When Li2Sb in P4/nmm is calculated with GGA-PBEsol, the DOS near E_F (about ±0.2 eV) is 0.254 states/eV per atom. When Zn4AuMn3 in Cmmm is calculated with WC, the DOS near E_F (about ±0.2 eV) is 0.619 states/eV per atom, the spin polarization P close to the Fermi level is -48.55 % and the maximum local spin moment is 3.157 Bohr magnetons. We ran GGA-PBE on rutile WO2 in P42/mnm and found that its DOS near E_F (about ±0.2 eV) is 0.244 states/eV per atom. When L10 CuAu (at a pressure of 6 GPa) is calculated with MS2, the DOS near E_F (about ±0.2 eV) is 0.303 states/eV per atom and the mean carrier speed at the Fermi energy is 10.78 10⁵ m/s. We ran optB88-vdW on ZrTaN2 in P3m1 (at a pressure of 4.5 GPa) and found that its DOS near E_F (about ±0.2 eV) is 0.728 states/eV per atom and its mean carrier speed at the Fermi energy is 2.875 10⁵ m/s. We ran optB88-vdW on WC-type MoP (+2.4% (0001) biaxial strain, out-of-plane dimension fixed) and found that its DOS near E_F (about ±0.2 eV) is 0.476 states/eV per atom, its mean carrier speed at the Fermi energy is 5.255 10⁵ m/s, its E_strained − E_unstrained is 23.02 meV per atom and its average in-plane normal stress (+ tensile, − compressive) is 9.420 GPa. We ran GGA-PBE on alpha-Ta (biaxially strained by +0.5% in the (001) plane) and found that its DOS near E_F (about ±0.2 eV) is 1.310 states/eV per atom and its mean carrier speed at the Fermi energy is 6.083 10⁵ m/s. When GaCr3O in Pm-3m is calculated with GGA-PBE, the DOS near E_F (about ±0.2 eV) is 0.989 states/eV per atom. When RuRhAl2 in P4/mmm is calculated with DFT-LDA, the DOS near E_F (about ±0.2 eV) is 0.393 states/eV per atom and the mean carrier speed at the Fermi energy is 5.933 10⁵ m/s. When SnFe3 in P63/mmc (ferromagnetically ordered) is calculated with GGA-PBEsol, the DOS near E_F (about ±0.2 eV) is 0.646 states/eV per atom, the spin polarization P close to the Fermi level is -8.30 % and the maximum local spin moment is 2.212 Bohr magnetons. In experiments on SnFe3 (D0_19, P63/mmc), the ordered moment is 2.27 μB (for Fe, 77 K). We ran GGA-PBE on TaGe2Sb in R3m (biaxially strained by +2% in the (0001) plane) and found that its DOS near E_F (about ±0.2 eV) is 0.563 states/eV per atom, its mean carrier speed at the Fermi energy is 3.412 10⁵ m/s, its E_strained − E_unstrained is 5.287 meV per atom and its average in-plane normal stress (+ tensile, − compressive) is 2.003 GPa. When eta-InCu2 in P63/mmc is calculated with WC, the DOS near E_F (about ±0.2 eV) is 0.184 states/eV per atom. We ran revTPSS on NbTa2TiC4 in C2/m (uniaxially strained by +2% along [100], zero transverse strain) and found that its DOS near E_F (about ±0.2 eV) is 0.328 states/eV per atom. When Pt3Se4S2 in R3 (+2% (0001) biaxial strain, out-of-plane dimension fixed) is calculated with rev-vdW-DF2 (remark: doubtful), the DOS near E_F (about ±0.2 eV) is 0.170 states/eV per atom. When inverse Heusler NiMn2Si in F-43m is calculated with GGA-PBE (remark: not the ground state), the DOS near E_F (about ±0.2 eV) is 0.856 states/eV per atom, the mean carrier speed at the Fermi energy is 1.348 10⁵ m/s, the spin polarization P close to the Fermi level is 48.29 % and the maximum local spin moment is 2.757 Bohr magnetons. We ran GGA-PBE on a sheet of HfVSe2Te2 and found that its DOS near E_F (about ±0.2 eV) is 0.514 states/eV per atom, its spin polarization P close to the Fermi level is 69.88 % and its maximum local spin moment is 1.398 Bohr magnetons.